{"compound": "amorphous 1:3:2 indium-gallium-zinc oxide", "system": "O atom (neighbours Ga at 1.81 Å (which has 4 O), In at 2.11 Å (5 O), In at 2.34 Å (5 O); 2.06 Å from the defect) at an O vacancy (charge +2; the missing O was bonded to 1 In, 1 Ga and 1 Zn; nearest metals Zn at 1.7 Å, Ga at 2.0 Å, In at 2.3 Å, Ga at 2.6 Å and Ga at 2.8 Å)", "method": "LAK with a full core hole on r2SCAN geometries", "remark": "such values missed their lab check; a learned potential made the glass", "shift in the O K-edge absorption threshold with respect to the same atom without the defect [eV]": 0.02, "ΔE_centroid (O K-edge XAS, relative to the same atom without the defect) [eV]": -0.18}
{"compound": "O at an interstitial site in amorphous Ga-Zn oxide (Ga:Zn = 1:5 at. ratio)", "system": "peroxide configuration when the defect charge is 0, one O coordinated to Zn at 1.93 and 2.08 Å, the other to Zn at 1.94 and 1.98 Å, Fermi energy at the conduction band edge, relative to ½O2", "method": "r2SCAN", "remark": "a learned potential made the glass; not checked against measurements, and a related check on crystals missed; one site in one model", "defect formation energy, q = 0 [eV]": 0.71}
{"compound": "hydroxylated α-cristobalite SiO2(101) (single silanols, 4.9 OH/nm²)", "system": "band of the C-C stretch of CH bonded to two C and Hf (2 modes per cell) at the reacting site after the step O-H* + HfCp(NMe2)3 → O-Hf(C5H5)(NMe2)2* + HNMe2, 1.6 nm² surface cell", "method": "r2SCAN+rVV10", "remark": "the product may have lower forms", "⟨d⟩ of the stretching bonds [Å]": 1.416, "axial component of the bond's Cartesian interatomic force constant [eV/Å²]": 29.0, "share of the assigned vibration in the band [%]": 71}
{"compound": "TiO2:Sc (rutile, 2 Sc_Ti + 1 V_O in 8 f.u.)", "system": "lowest arrangement found, (110) film clamped to the lattice of IrO2, space group Imm2, the ideal rutile cell's axes a ≤ b, single domain at 0 K and fixed strain", "method": "r2SCAN+rVV10 with PBEsol's Born charges and ε∞", "remark": "this method missed its lab check; for one orientation of the dopants; r2SCAN+rVV10 missed a lab check of how strain shifts anatase's soft mode; undoped rutile TiO2 comes out much too soft", "change in out-of-plane polarization from 0 to 1 MV/cm, for the softer sign of the field [μC/cm2]": 1.60, "energy-storage density W at 1 MV/cm normal to the film in the softer sense [J/cm³]": 0.80}
{"compound": "tetragonal P42/nmc ZrO2", "system": "epitaxially strained to the (111) plane of the polar phase at -2% biaxial strain, in its own lowest-energy orientation", "method": "r2SCAN+rVV10", "remark": "this method missed its lab check", "energy relative to the polar orthorhombic Pca2_1 film [meV per formula unit]": 8.3}
{"compound": "a-InGaZnO4 cooled at a rate of 270 × 10¹² K/s", "system": "O atom (neighbours Ga at 1.84 Å (which has 4 O), Ga at 1.92 Å (4 O), In at 2.24 Å (5 O), In at 2.46 Å (6 O); 3.13 Å from the defect) at an O vacancy (charge +2; the missing O was bonded to 1 In, 1 Ga and 1 Zn; nearest metals Zn at 1.7 Å, In at 2.1 Å, Ga at 2.9 Å, Zn at 3.2 Å and Zn at 3.5 Å)", "method": "r2SCAN", "remark": "such values missed their lab check; a learned potential made the glass; includes a lasting rearrangement of the glass", "NQCC C_Q for ¹⁷O [MHz]": -3.17, "electric-field-gradient (EFG) asymmetry η": 0.49}
{"compound": "wurtzite ZnO", "space_group": "P63mc", "system": "N on O's site", "method": "HSE06", "remark": "not checked against measurements", "highest stable charge state [e]": 1, "q_min (lowest stable charge state) [e]": -1}
{"compound": "CH2CHCHCH2O(ads) on Ir(211)", "method": "rev-vdW-DF2", "net QTAIM charge on the adsorbate [e]": -0.45, "ΔΦ (after minus before adsorption) at one adsorbate per 1.09 nm² [eV]": -0.64, "highest unscaled harmonic adsorbate frequency ω_max [cm-1]": 3039}
{"compound": "homogeneous gas-phase silylation step NbF5 + Si2Cl6 → Nb(SiCl3)F4 + SiCl3F", "method": "r2SCAN-D4//ωB97X-D3(BJ)", "remark": "not checked against measurements", "ΔH‡ (298 K, singlet path, vs. separated reactants) [kJ/mol]": 116.9}
{"compound": "gas-phase dissociative ionization e⁻ + ZrCl2(NEt2) → ZrCl(NEt2) + Cl⁺ + 2 e⁻", "method": "PBE0-D3(BJ)//ωB97X-D3(BJ)", "remark": "not checked against measurements; a ground state's spin is unsure", "thermochemical threshold E_th(0 K) [eV]": 18.32}
{"compound": "bare (0001) face of ruthenium", "system": "reaction Ta(NMe2)5 → Ta(NMe2)4* + NMe2* (Ta(NMe2)5 = pentakis(dimethylamido)tantalum) at a full inhibitor layer of aniline (bound by aniline → C6H6N* + ½ H2; 1.9 per nm²), 1.57 nm² supercell, gas pressure 10 Pa", "method": "transition-state theory on optB88-vdW//r2SCAN+rVV10", "remark": "not checked against measurements; a product has no bond to the surface, and might desorb; the product can fall back, so it assumes a further step that takes 1 s; with estimated vibrations", "log10(r_net / s⁻¹) per site at 150 °C, competing reactions neglected": -16.2, "log10(r_net / s⁻¹) per site at 250 °C, competing reactions neglected": -14.4, "log10(r_net / s⁻¹) per site at 350 °C, competing reactions neglected": -14.0}
{"compound": "gaseous CrOF2", "system": "name: difluorooxochromium", "method": "PBE0-D3(BJ)//ωB97X-D3(BJ)", "remark": "not checked against measurements", "ionisation energy (vertical) [eV]": 11.73, "adiabatic ionisation potential (AIP) [eV]": 11.29, "EA (vertical) [eV]": 1.86, "adiabatic electron affinity (AEA) [eV]": 2.35}
{"compound": "reaction CH4* → CH3* + H* on Rh(111) precovered with 6.0 CH3 per nm²", "system": "supercell area of 1.01 nm²", "method": "rev-vdW-DF2", "remark": "the search may have missed a lower arrangement of the layer", "d_TS(C-H), breaking bond [Å]": 1.51, "magnitude of the imaginary vibrational wavenumber at the saddle point, slab kept rigid [cm-1]": 897, "net Bader charge on the adsorbate in the activated complex [e]": -0.05, "zero-point energy contribution to the forward activation barrier [eV]": -0.12}
{"compound": "an N vacancy near the interface of Si2N2O on Si(001)", "system": "0.4 Å into the Si from interface 2, at a site bonded to 3 Si", "method": "HSE06", "remark": "one site in one model; one charge is only metastable; the carrier is trapped on other atoms nearby; this method missed its lab check", "defect level for the vertical transition from charge +3 to +2, measured from the silicon valence band edge [eV]": -0.26, "lattice relaxation energy following the vertical +3 → +2 transition [eV]": 0.31, "offset ΔQ of the potential energy minima in the configuration coordinate diagram, +3/+2 [amu^½ Å]": 2.0}
{"compound": "perovskite BaTiO3 with 7 Zr for Ti in 8 formula units", "system": "one quasi-random cell, stress-free, space group P1, pseudocubic axes a ≤ b ≤ c", "method": "PBEsol", "remark": "not checked against measurements; functionals disagree on whether it's polar; includes local shifts around the defects", "polar displacement parallel to a averaged over titanium sites [Å]": 0.040, "average b-axis polar displacement of titanium atoms [Å]": 0.045, "average polar displacement of Ti along c [Å]": 0.043}
{"compound": "3C-SiC (F-43m) with B on 6.25% of the C sites (3.0×10²¹ cm⁻³)", "system": "periodic array of neutral dopants, at the undoped r2SCAN lattice, no spin-orbit coupling", "method": "HSE06 on r2SCAN geometries", "remark": "this method missed its lab check", "theoretical energy gap change of the dopant-free host with an equal number of holes in a homogeneous neutralizing background [eV]": -0.011, "hole optical effective mass (undoped host, same hole concentration, jellium background) [mₑ]": 0.692, "unscreened free-carrier plasma energy of the dopant-free host under p-type jellium doping to the same carrier concentration [eV]": 2.46}